Simulation summary

According to r²SCAN linear response, mean field, α-MnSe (space group Fm-3m) (transition: Néel) has a mean-field Néel temperature by linear response of 186 K.

At the r²SCAN linear response, mean field level, Cr1 K1 Mn1 Te2 (space group P42/mmc) (transition: Néel) shows a mean-field Néel temperature by linear response of 1161 K.

At the PBE linear response, mean field level, Ge1 Lu1 V1 (space group I4/mmm) (transition: Néel) shows a mean-field Néel temperature by linear response of 571 K.

At the r²SCAN+U linear response level, Cs1 Fe1 O2 (space group I-42d) (transition: Néel) shows a mean-field Néel temperature by linear response of 1270 K, a Curie-Weiss temperature by linear response of -1231 K, a magnon bandwidth by linear response of 141 meV and a magnon speed by linear response of 45.0 km/s.

At the r²SCAN linear response level, vanadium phosphorus trisulfide (VPS3) (space group C2/m) (transition: Néel) shows a mean-field Néel temperature by linear response of 905 K, a Curie-Weiss temperature by linear response of -859 K, a magnon bandwidth by linear response of 178 meV and a magnon speed by linear response of 66.2 km/s.